CaCo$_2$Si$_2$ (space group I4/mmm) by RPBE + Boltzmann transport (remark: the same calculation in r2SCAN missed its lab check) -> a-axis phonon-limited resistivity at 295 K 14.9 μΩ·cm, ρ$_{ph}$ along the c axis at 295 K 9.71 μΩ·cm, directionally averaged electron-phonon resistivity at 295 K 12.6 μΩ·cm
Cu5/Ag(111), minimum-energy configuration found, non-reacted with the surface by r²SCAN+rVV10 (remark: this method missed its lab check) -> island binding energy per atom with respect to well-separated adatoms (> 0 if bound) 0.47 eV, single-atom removal energy, referenced to an isolated adatom on the surface 0.71 eV, energy per atom relative to the bulk metal 0.92 eV, binding energy per atom relative to free atoms (positive = bound) 3.22 eV, reaction energy for dissociation into adsorbed fragments of 3 and 2 atoms 1.19 eV
Ta(NMe2)5 adsorbed on bare α-Al2O3(0001), coverage 0.73 per nm², intact by HSE06-D3//r²SCAN+rVV10 (remark: not checked against measurements; partly dissociated, with a bond stretched by over 18%; at best metastable, as a reacted form is lower in r2SCAN+rVV10) -> binding energy to the surface (negative if bound) -3.14 eV
Hf$_{0.5}$Zr$_{0.5}$O$_2$:Ti (Pca2₁, Ti on 6.25% of cation sites), (111) epitaxial film, biaxial strain of -3%, alloy modelled by one Hf$_{15}$Zr$_{15}$Ti$_2$O$_{64}$ SQS, spatially uniform switching where the spacer layers turn polar and the polar layers turn into spacers by DFT-r2SCAN (remark: not checked against measurements) -> polarization switching barrier 24.2 meV per formula unit, ΔE between final and initial polarization states, E$_{final}$ − E$_{initial}$, with dopants kept on their original sites -0.3 meV per formula unit, half the switched polarization along c 58.4 μC cm⁻²
ionizing collision of an electron with a free SeHBr molecule producing SeH + Br⁺ + 2e by r²SCAN-D4//ωB97X-D3(BJ) (remark: not checked against measurements) -> thermochemical onset at 0 K 13.96 eV
OsAl (space group Pm-3m), Cl bound to the Os vacancy, Cl coordination: 8 Al + 5 Os, vacancy E$_f$ included, Cl ref.: HCl with H$_2$ evolved, Os ref.: pure element by r²SCAN+rVV10 on rescaled r²SCAN geometries (remark: not checked against measurements) -> heat of solution without zero-point correction 3.86 eV, heat of solution with the ZPE correction calculated in r2SCAN 3.84 eV
OH/H-terminated Si(100)-(2×1) (one of each per dimer, all OH on the same side of the dimer row), reaction Si-H* + SiMe3(NMe2) → Si-SiMe3* + HNMe2 (SiMe3(NMe2) = (dimethylamino)trimethylsilane), supercell area of 1.18 nm² by rev-vdW-DF2//r²SCAN+rVV10 (remark: r2SCAN+rVV10 missed its lab check on barriers) -> activation barrier from the adsorbed state 1.48 eV, E$_{TS}$ relative to the separated reactants 0.66 eV
Sn:Hf$_{0.5}$Zr$_{0.5}$O$_2$, monoclinic P21/c, with Sn on 6.25% of cation sites and uncompensated V_O on 1.56% of O sites, relaxed lattice parameters and positions (zero stress), one Hf$_{15}$Zr$_{15}$Sn$_2$O$_{63}$ SQS, no configurational averaging by r²SCAN+rVV10 -> mass density ρ 7.936 g/cm³, effective frequency of the polar phonons 340 cm-1